{"compound": "B2 NiMn", "space_group": "Pm-3m, no. 221", "system": "tungsten-for-manganese substitution (W_Mn), 1-in-16 replacement", "method": "r2SCAN", "lattice constant a [Å]": 2.925, "mean distance from the doped site to its 8 nearest neighbours [Å]": 2.524, "change in volume per atom [%]": 0.618}
{"compound": "LaRu2B2", "space_group": "Fddd, no. 70", "method": "r2SCAN", "lattice constant a [Å]": 6.500, "lattice constant b [Å]": 9.169, "lattice constant c [Å]": 10.15, "density [g/cm³]": 7.966, "mean distance to the nearest neighbour [Å]": 2.269, "shortest distance between two atoms [Å]": 2.098}
{"compound": "Sc4Hf3ZrN8", "space_group": "R-3m, no. 166", "system": "carbon-for-nitrogen substitution (C_N) (next to 2 Hf, 3 Sc and 1 Zr), 1-in-16 replacement", "method": "r2SCAN", "lattice constant a [Å]": 6.403, "lattice constant c [Å]": 15.68, "mean distance from the doped site to its 6 nearest neighbours [Å]": 2.257, "change in volume per atom [%]": 0.645}
{"compound": "In2GaAlNP3", "space_group": "Cm, no. 8", "method": "r2SCAN", "lattice constant a [Å]": 6.679, "lattice constant b [Å]": 3.858, "lattice constant c [Å]": 12.83, "density [g/cm³]": 4.418, "mean distance to the nearest neighbour [Å]": 2.261, "mean distance from Ga to its nearest neighbour [Å]": 1.949}